Q: What does r2SCAN ΔSCF on r2SCAN+rVV10 geometries give for an O atom (bonded to Mo) of intact adsorbed MoO2Cl2 on hydroxylated hexagonal La2O3(0001), with 10.0 OH per nm² (coverage 0.83 per nm²) (remark: its lab check passed, but had no case like this; one of several forms of this termination; the surface is metastable, as it has a lower form; partly dissociated, with a bond stretched by over 18%; the substrate's O line converged slowly; a bond of the surface opens; a little less sure, as it converged slowly)?
A: The core-level O 1s binding-energy shift (relative to the substrate's own line) is 2.19 eV and the final-state (screening) part of the O 1s shift (relative to the substrate's own line) is 0.05 eV.

Task: estimate the PBEsol ΔSCF on HSE06 geometries result for an O atom (bonded to 1 Si at 1.64 Å and 2 Hf at 2.15 to 2.27 Å; 2.6 Å from the defect's centre; 0.2 Å into the amorphous SiO2 from the interface) at interstitial H (charge -1; 0.5 Å into the amorphous SiO2 from the interface) in a stack of amorphous Hf<sub>0.5</sub>Zr<sub>0.5</sub>O<sub>2</sub>/amorphous SiO<sub>2</sub> heterostructure (remark: atoms' shifts narrowly missed their lab check; one small model of the interface; includes a wider rearrangement of the stack).
Answer: core-level O 1s binding-energy shift (relative to the same atom without the defect) 0.60 eV, initial-state part of the O 1s shift (relative to the same atom without the defect) 0.65 eV and final-state (screening) part of the O 1s shift (relative to the same atom without the defect) -0.05 eV

Task: estimate the r2SCAN ΔSCF on r2SCAN+rVV10 geometries result for an O atom (bonded to C and Si) of intact adsorbed Si(OEt)4 on adsorbate-free cubic-phase TaN(100) with structural distortion (θ = 0.65 nm⁻²) (remark: not checked against measurements; the thin slab distorts; the surface is metastable, as it has a lower form; the slab is probably too thin, so it may be 0.4 eV off; the hole is probably overscreened in this small cell).
Answer: core-level O 1s binding-energy shift (relative to O bonded to C and Si in gaseous Si(OEt)4, after adding the adsorbate-free surface's work function) -0.77 eV and final-state (screening) part of the O 1s shift (relative to O bonded to C and Si in gaseous Si(OEt)4, after adding the adsorbate-free surface's work function) -1.70 eV

Task: estimate the r2SCAN ΔSCF on HSE06 geometries result for an O atom (bonded to 1 Si at 1.60 Å and 1 Hf at 1.93 Å with an angle of 130°; 2.8 Å from the defect's centre; 2.4 Å into the amorphous SiO2 from the SiO2/HfO2 interface nearest the channel's lower face) at interstitial H (charge -1; 2.0 Å into the amorphous SiO2 from the Si0.75Ge0.25/SiO2 interface at the channel's lower face) in a stack of HfO<sub>2</sub>/SiO<sub>2</sub>/Si<sub>0.75</sub>Ge<sub>0.25</sub>(001) (channel strained to Si) (remark: atoms' shifts narrowly missed their lab check; one small model of the interface; the alloy is an ordered stand-in; atoms move off their sites).
Answer: core-level O 1s binding-energy shift (relative to the same atom without the defect) -0.41 eV

Task: estimate the HSE06 ΔSCF result for an O atom (bonded to 2 Al at 1.77 Å and 1 Ga at 2.01 Å; 2.3 Å from the defect's centre; 0.9 Å into the amorphous Al2O3 from the interface at the Ga face (0001) of Al0.25Ga0.75N) at interstitial H (charge -1; 0.3 Å into the amorphous Al2O3 from the interface at the Ga face (0001) of Al0.25Ga0.75N) in a stack of Al2O3 on Al0.25Ga0.75N(0001) (remark: atoms' shifts narrowly missed their lab check; one small model of the interface; the glass has partly ordered).
Answer: core-level O 1s binding-energy shift (relative to the same atom without the defect) -1.08 eV

Task: estimate the HSE06 ΔSCF result for an O atom (bonded to 1 Si at 1.56 Å and 1 Al at 1.73 Å with an angle of 163°; 3.3 Å from the defect's centre; 2.7 Å into the amorphous Al2SiO5 from the interface at the Ga face (0001) of GaN) at a Ga dangling bond (backed by three N) with added F (charge 0; 0.2 Å into the GaN from the interface at the Ga face (0001) of GaN) in a stack of GaN(0001) with an overlayer of Al<sub>2</sub>SiO<sub>5</sub> (remark: atoms' shifts narrowly missed their lab check; one small model of the interface).
Answer: core-level O 1s binding-energy shift (relative to the same atom without the defect) -0.23 eV

Q: What does r2SCAN ΔSCF give for an O atom (neighbours In at 2.06 Å (which has 4 O), In at 2.13 Å (6 O), In at 2.13 Å (6 O), In at 2.46 Å (6 O)) in amorphous In-Zn oxide (In:Zn = 5:1) (defect-free, quenched sample 5) (remark: not checked against measurements; a learned potential made the glass)?
A: The core-level O 1s binding-energy shift (relative to its element's mean in the defect-free film) is 0.05 eV.

Task: estimate the HSE06 ΔSCF on r2SCAN geometries result for an O atom (neighbours Zn at 2.09 Å (which has 4 O), In at 2.13 Å (6 O), In at 2.15 Å (5 O), In at 2.23 Å (6 O); 3.03 Å from the defect) at interstitial H (charge -1; as H on metal; nearest metals Zn at 1.7 Å, In at 2.0 Å, Ga at 3.0 Å, In at 3.3 Å and Zn at 3.4 Å) in In-Ga-Zn oxide (amorphous, 3:2:1 metal atomic ratio) (remark: not checked against measurements; a learned potential made the glass; usually not the lowest form at this charge; includes a lasting rearrangement of the glass; without the cell's charged background, about 0.2 eV higher per unit of positive charge).
Answer: core-level O 1s binding-energy shift (relative to its element's mean in the defect-free film) -0.72 eV